Simulation summary

With r²SCAN, we obtain for monoclinic K3Na2PuO6 (C2/m) a volume of 15.3 Å³ per atom.
Calculations on MgMnCl4 (R-3m) with r²SCAN+U+rVV10 yield a volume of 22.5 Å³ per atom.
With r²SCAN, we obtain for tetragonal Ba2MgPt3Ge4 (P-4m2) a volume of 21.5 Å³ per atom.
Calculations on monoclinic MgGeSiO5 (C2/c) with r²SCAN yield a volume of 10.6 Å³ per atom.